{"compound": "free-standing single layer of 1T-SnS2 with one adsorbed potassium atom", "method": "HSE06", "most stable charge with Fermi level in mid gap [e]": 1, "highest stable charge [e]": 1, "lowest stable charge [e]": 0.00}
{"compound": "Mo_S + V_S pair on opposite faces of a free-standing 2H-MoS2 monolayer", "method": "rev-vdW-DF2", "most stable charge with Fermi level in mid gap [e]": 0.00}
{"compound": "Ti on Pt's site in free-standing monolayer 1T-PtSe2", "method": "HSE06", "most stable charge with Fermi level in mid gap [e]": 0.00, "highest stable charge [e]": 0.00, "lowest stable charge [e]": -1}
{"compound": "V_N–Sb_B pair in isolated 1L h-BN", "method": "HSE06", "most stable charge with Fermi level in mid gap [e]": 0.00, "highest stable charge [e]": 1, "lowest stable charge [e]": -1}
{"compound": "adatom of H on free-standing monolayer WSe2 (2H) under 2% biaxial tension", "method": "HSE06", "remark": "a charge is only barely stable", "most stable charge with Fermi level in mid gap [e]": 1, "highest stable charge [e]": 1, "lowest stable charge [e]": -1}
{"compound": "W-on-S substitutional defect in unsupported monolayer 2H-WS2 subjected to 2% equibiaxial compression", "method": "dielectric-dependent range-separated hybrid r2SCAN", "most stable charge with Fermi level in mid gap [e]": 0.00, "highest stable charge [e]": 1, "lowest stable charge [e]": -1}
{"compound": "B atom at an interstitial site inside a suspended 2H-MoSe2 monolayer", "method": "HSE06", "most stable charge with Fermi level in mid gap [e]": 0.00, "highest stable charge [e]": 1, "lowest stable charge [e]": -1}
{"compound": "intralayer N interstitial in free-standing monolayer 1T-SnSe2", "method": "rev-vdW-DF2", "most stable charge with Fermi level in mid gap [e]": 0.00}
{"compound": "substitutional Ta on the W site in freestanding 2H-WTe2 monolayer", "method": "dielectric-dependent range-separated hybrid r2SCAN", "remark": "a charge is only barely stable", "most stable charge with Fermi level in mid gap [e]": -1, "highest stable charge [e]": 1, "lowest stable charge [e]": -1}
{"compound": "an adatom of Ti on free-standing monolayer arsenene (buckled honeycomb)", "method": "rev-vdW-DF2", "most stable charge with Fermi level in mid gap [e]": 0.00}
{"compound": "freestanding monolayer 2H-MoTe2 with O2 at the Te site", "method": "r2SCAN+rVV10", "most stable charge with Fermi level in mid gap [e]": 0.00}
{"compound": "Li_ad on free-standing ML InSe", "method": "HSE06", "most stable charge with Fermi level in mid gap [e]": 1, "highest stable charge [e]": 1, "lowest stable charge [e]": 0.00}
{"compound": "single Cl-for-N substitution in a free-standing monolayer of beta-ZrNCl", "method": "r2SCAN+rVV10", "most stable charge with Fermi level in mid gap [e]": 2}
{"compound": "Te-for-S substitution in a freestanding 1T-phase ZrS2 monolayer", "method": "HSE06", "most stable charge with Fermi level in mid gap [e]": 0.00, "highest stable charge [e]": 2, "lowest stable charge [e]": 0.00}
{"compound": "C substituting for Se in free-standing monolayer GaSe", "method": "r2SCAN+rVV10", "most stable charge with Fermi level in mid gap [e]": -1}